DFT results

We ran r2SCAN+rVV10 on triclinic C12H28N12O2 (P-1, #2) and found that its nearest neighbours (H–O) is 0.99 Å, its nearest neighbours (C–H) is 1.08 Å, its nearest neighbours (N–N) is 1.27 Å and its nearest neighbours (C–N) is 1.34 Å. When tetragonal LaYZr2 (P4mm, #99) is calculated with r2SCAN meta-GGA, the nearest neighbours (Zr–Zr) is 3.03 Å, the nearest neighbours (Y–Zr) is 3.17 Å and the nearest neighbours (La–Zr) is 3.31 Å. We ran r2SCAN+rVV10 on orthorhombic C8H2Cl2N2O2 (Pnma, #62) and found that its nearest neighbours (H–O) is 0.99 Å, its nearest neighbours (C–N) is 1.15 Å, its nearest neighbours (C–O) is 1.32 Å, its nearest neighbours (C–C) is 1.40 Å and its nearest neighbours (C–Cl) is 1.71 Å. When trigonal CsCdIrBr6 (P312, #149) is calculated with r2SCAN+rVV10, the nearest neighbours (Ir–Br) is 2.49 Å, the nearest neighbours (Cd–Br) is 2.76 Å and the nearest neighbours (Cs–Br) is 3.56 Å. When cubic LaPtAuIn (F-43m, #216) is calculated with r2SCAN meta-GGA, the nearest neighbours (Au–In) is 3.07 Å, the nearest neighbours (La–Pt) is 3.07 Å and the nearest neighbours (Pt–In) is 3.07 Å. We ran r2SCAN meta-GGA on Au2InAl (R-3m) and found that its nearest neighbours (Au–Al) is 2.63 Å and its nearest neighbours (Au–In) is 2.94 Å. We ran r2SCAN+rVV10 on triclinic C14H15FO3S (P-1, #2) and found that its nearest neighbours (H–O) is 1.02 Å, its nearest neighbours (C–H) is 1.08 Å, its nearest neighbours (C–O) is 1.23 Å, its nearest neighbours (C–C) is 1.36 Å, its nearest neighbours (C–F) is 1.36 Å and its nearest neighbours (C–S) is 1.75 Å. We ran r2SCAN meta-GGA on orthorhombic CeNpN3 (Pnma, #62) and found that its nearest neighbours (Np–N) is 2.07 Å and its nearest neighbours (Ce–N) is 2.40 Å.